{"formula": "gaseous H2S2", "case": "name: disulfane", "xc": "PBE0-D3(BJ)//ωB97X-D3(BJ)", "remark": "not checked against measurements", "vertical detachment energy of the anion [eV]": 2.33}
{"formula": "gaseous GeMe3(OCH2CF3)", "case": "name: trimethyl(2,2,2-trifluoroethoxy)germane", "xc": "ωB97M-V//ωB97X-D3(BJ)", "remark": "not checked against measurements; the ion is at best metastable", "vertical detachment energy of the anion [eV]": 1.42}
{"formula": "gaseous PtBr", "case": "name: platinum monobromide", "xc": "r2SCAN-D4//ωB97X-D3(BJ)", "remark": "not checked against measurements; includes a large, rough spin-orbit shift; an electronic state is unsure", "vertical detachment energy of the anion [eV]": 2.16}
{"formula": "gaseous NiMe", "case": "name: methylnickel", "xc": "B2GP-PLYP-D3(BJ)//ωB97X-D3(BJ)", "remark": "not checked against measurements; a ground state's spin is unsure; spin-contaminated; an electronic state is unsure", "vertical detachment energy of the anion [eV]": 0.67}
{"formula": "gaseous ReO2Cl", "case": "name: chlorodioxorhenium", "xc": "ωB97M-V//ωB97X-D3(BJ)", "remark": "not checked against measurements; spin-contaminated", "vertical detachment energy of the anion [eV]": 2.78}
{"formula": "gaseous Co(SiH3)(CO)2", "case": "name: dicarbonyl(silyl)cobalt", "xc": "r2SCAN-D4//ωB97X-D3(BJ)", "remark": "not checked against measurements", "vertical detachment energy of the anion [eV]": 2.68}
{"formula": "gaseous OsO", "case": "name: osmium monoxide", "xc": "B2GP-PLYP-D3(BJ)//ωB97X-D3(BJ)", "remark": "not checked against measurements", "vertical detachment energy of the anion [eV]": 2.07}
{"formula": "gaseous Zr(NEtMe)", "case": "name: (ethylmethylamido)zirconium", "xc": "CCSD(T)//ωB97X-D3(BJ)", "remark": "not checked against measurements", "vertical detachment energy of the anion [eV]": 0.50}
{"formula": "gaseous CH2FI", "case": "name: fluoroiodomethane", "xc": "CCSD(T)//ωB97X-D3(BJ)", "remark": "not checked against measurements; not a one-electron transition, so may not be a spectrum's first strong band", "vertical detachment energy of the anion (weakly bound fragments) [eV]": 3.19}
{"formula": "gaseous RhMe", "case": "name: methylrhodium", "xc": "r2SCAN-D4//ωB97X-D3(BJ)", "remark": "not checked against measurements", "vertical detachment energy of the anion [eV]": 0.91}
{"formula": "gaseous SeMeBr", "case": "name: bromo(methyl)selenium", "xc": "B2GP-PLYP-D3(BJ)//ωB97X-D3(BJ)", "remark": "not checked against measurements; spin-contaminated", "vertical detachment energy of the anion [eV]": 2.93}
{"formula": "gaseous CH2ClBr", "case": "name: bromochloromethane", "xc": "ωB97M-V//ωB97X-D3(BJ)", "remark": "not checked against measurements; spin-contaminated; not a one-electron transition, so may not be a spectrum's first strong band", "vertical detachment energy of the anion (weakly bound fragments) [eV]": 3.58}
{"formula": "gaseous Re(NH2)", "case": "name: amidorhenium", "xc": "B2GP-PLYP-D3(BJ)//ωB97X-D3(BJ)", "remark": "not checked against measurements; includes a large, rough spin-orbit shift; a structure keeps a stray imaginary mode", "vertical detachment energy of the anion [eV]": 0.69}
{"formula": "gaseous GeH3I", "case": "name: iodogermane", "xc": "CCSD(T)//ωB97X-D3(BJ)", "remark": "not checked against measurements; probably a little low, as the bonds to iodine come out too short", "vertical detachment energy of the anion [eV]": 1.99}
{"formula": "gaseous GaMe3(OH2)", "case": "name: aquatrimethylgallium", "xc": "ωB97M-V//ωB97X-D3(BJ)", "remark": "not checked against measurements; the ion is at best metastable", "vertical detachment energy of the anion (weakly bound fragments) [eV]": 1.05}
{"formula": "gaseous Ti(NMe2)", "case": "name: (dimethylamido)titanium", "xc": "ωB97M-V//ωB97X-D3(BJ)", "remark": "not checked against measurements", "vertical detachment energy of the anion [eV]": 0.78}
{"formula": "gaseous FNO2", "case": "name: nitryl fluoride", "xc": "ωB97M-V//ωB97X-D3(BJ)", "remark": "not checked against measurements; spin-contaminated", "vertical detachment energy of the anion (strongly elongated geometry) [eV]": 3.75}
{"formula": "gaseous AlH(OH2)", "case": "name: aquahydridoaluminium", "xc": "ωB97M-V//ωB97X-D3(BJ)", "remark": "not checked against measurements", "vertical detachment energy of the anion (weakly bound fragments) [eV]": 0.45}
{"formula": "gaseous Rh(thd)(CO)", "case": "name: carbonyl(2,2,6,6-tetramethyl-3,5-heptanedionato)rhodium", "xc": "ωB97M-V//ωB97X-D3(BJ)", "remark": "not checked against measurements; spin-contaminated", "vertical detachment energy of the anion [eV]": 2.14}
{"formula": "gaseous TaOI2", "case": "name: diiodooxotantalum", "xc": "B2GP-PLYP-D3(BJ)//ωB97X-D3(BJ)", "remark": "not checked against measurements; a ground state's spin is unsure; probably a little low, as the bonds to iodine come out too short", "vertical detachment energy of the anion [eV]": 1.95}
{"formula": "gaseous VMe4", "case": "name: tetramethylvanadium", "xc": "B2GP-PLYP-D3(BJ)//ωB97X-D3(BJ)", "remark": "not checked against measurements; spin-contaminated", "vertical detachment energy of the anion [eV]": 1.79}
{"formula": "gaseous Ru(Me-amd)", "case": "name: (N,N'-dimethylacetamidinato)ruthenium", "xc": "PBE0-D3(BJ)//ωB97X-D3(BJ)", "remark": "not checked against measurements", "vertical detachment energy of the anion [eV]": 0.59}
{"formula": "gaseous Ir(C5Me5)(CO)", "case": "name: carbonyl(pentamethylcyclopentadienyl)iridium", "xc": "ωB97M-V//ωB97X-D3(BJ)", "remark": "not checked against measurements", "vertical detachment energy of the anion [eV]": 1.51}
{"formula": "gaseous RuCl4", "case": "name: ruthenium tetrachloride", "xc": "r2SCAN-D4//ωB97X-D3(BJ)", "remark": "not checked against measurements", "vertical detachment energy of the anion [eV]": 4.32}